Calculated properties

| Compound | Space group | Case | Functional | Remark | Substitution energy E_sub [eV] |
|---|---|---|---|---|---|
| hexagonal Mo2CSi | #187 | vanadium substituting for Mo, sublattice concentration 1/18 | vdW-DF3-opt2 | doubtful: it includes the strain energy of another functional's geometry | -0.2 |
| Li4SrAs2 | R-3m | S substituting for As, 1 in 14 | r2SCAN | - | -0.5 |
| Ti2IrSi2 | P4/mbm | Au substituting for Ir, 1 in 8 | GAM | doubtful: it includes the strain energy of another functional's geometry | 2.0 |
| YSI | - | Br substituting for S (BrS) in a sheet, sublattice concentration 1/12 | r2SCAN | - | 1.6 |
| hexagonal PdSrSb | #194 | Au substituting for Pd (AuPd), sublattice concentration 1/12 | PET-MAD-S 1.6 (machine-learned potential) | - | 0.0 |
| LiNbO3-type zinc metagermanate | - | As substituting for Zn (AsZn), sublattice concentration 1/8 | PBEsol | - | 3.2 |
| Ni3Ti-type Pd3Ti | - | Nb substituting for Ti (NbTi) (site 1 of 2), sublattice concentration 1/12 | rMS-RPBEl | doubtful: it includes the strain energy of another functional's geometry | 1.0 |
| tetragonal FeW2Ta3 | #123 | Os substituting for Fe (OsFe), sublattice concentration 1/4 | r²SCAN+rVV10 | doubtful: it includes the strain energy of another functional's geometry | -1.2 |
| Li2TeI6 | - | Se substituting for Te in a sheet, 1 in 7 | HSE06 | doubtful: it includes the strain energy of another functional's geometry | 1.2 |
| tetragonal SnS2 (tin disulfide) | #141 | Lu substituting for Sn (LuSn), sublattice concentration 1/8 | r2SCAN | - | -2.8 |
| cubic Ir3Cr | #221 | Si substituting for Cr (SiCr), sublattice concentration 1/8 | PBEsol | - | -0.1 |
| tetragonal Rh2CaGe2 | #139 | Hf substituting for Ca (HfCa), sublattice concentration 1/5 | PBEsol | - | 1.3 |
| trigonal Ru2Sr3LiO9 | #147 | Ba substituting for Sr (BaSr) (site 1 of 2), sublattice concentration 1/9 | PBEsol | doubtful: the cell's symmetry or starting geometry may have kept it from a lower structure | 0.0 |
| Ti2NbIn | Fm-3m | Zn substituting for In, 1 in 8 | r²SCAN+SOC | - | 0.5 |
| 1T-zirconium ditelluride | #164 | Ca substituting for Zr (CaZr), sublattice concentration 1/9 | HSE06 | doubtful: it includes the strain energy of another functional's geometry | 0.9 |
| tetragonal Ni2ZrSi2 | #139 | Ir substituting for Si (IrSi), sublattice concentration 1/10 | vdW-DF-C09 | doubtful: it includes the strain energy of another functional's geometry | 2.0 |
| A15 V3Ge | Pm-3n | As substituting for Ge, 1 in 8 | PBEsol | - | -0.5 |
| rhombohedral TaLi7O6 | #146 | Se substituting for O (SeO) (6-fold site), sublattice concentration 1/24 | SCAN+rVV10 | doubtful: it includes the strain energy of another functional's geometry | 4.7 |
| stannite copper cadmium tin sulfide | #121 | Nb substituting for Cd (NbCd), sublattice concentration 1/4 | mBEEF | - | 0.6 |
| LaGa3 | C2/m | Zn substituting for Ga (site 3 of 3), 1 in 24 | PBEsol | - | 0.1 |
| tetragonal Al4CoRu3 | #123 | Ni substituting for Co (NiCo), sublattice concentration 1/4 | HSE06 | - | -0.9 |
| rhombohedral Ta3SrO6 | #160 | K substituting for Sr (KSr), sublattice concentration 1/5 | PET-OMat-S (machine-learned potential) | - | 0.3 |
| α-SnO | P4/nmm | Br substituting for O, 1 in 16 | r2SCAN | doubtful: it includes the strain energy of another functional's geometry | 4.1 |
| triclinic BiO2 (bismuth dioxide) | #2 | Ru substituting for Bi (RuBi) (6-fold site), sublattice concentration 1/12 | rMS-RPBEl | doubtful: it includes the strain energy of another functional's geometry | -0.1 |
| cubic AlCoIrTi | #216 | Fe substituting for Ir (FeIr), sublattice concentration 1/8 | BEEF-vdW | doubtful: it includes the strain energy of another functional's geometry | 1.0 |
| monoclinic Ag4Ti | #12 | W substituting for Ti (WTi), sublattice concentration 1/6 | MACE-MPA-0 (machine-learned potential) | - | 2.9 |
| monoclinic TlTe (thallium monotelluride) | #15 | Pb substituting for Tl (PbTl), sublattice concentration 1/16 | r2SCAN | - | -0.3 |
| trigonal Al3CuZr3Si2 | #157 | In substituting for Al (InAl), sublattice concentration 1/9 | PET-OMat-S (machine-learned potential) | - | 1.0 |
| orthorhombic Hg4CdSe2Te3 | #22 | Sb substituting for Te (SbTe) (next to 4 Hg), sublattice concentration 1/9 | r2SCAN | - | 1.1 |
| SrZn3Ga | I4mm | Al substituting for Ga, 1 in 5 | GAM | - | 0.9 |
| AuAg2Sn | I-4m2 | In substituting for Ag (site 1 of 2), 1 in 16 | HSE06 | doubtful | 0.7 |
| tetragonal Cu6BaAs2 | #123 | Ge substituting for As (GeAs), sublattice concentration 1/8 | vdW-DF2 | doubtful: it includes the strain energy of another functional's geometry | 0.6 |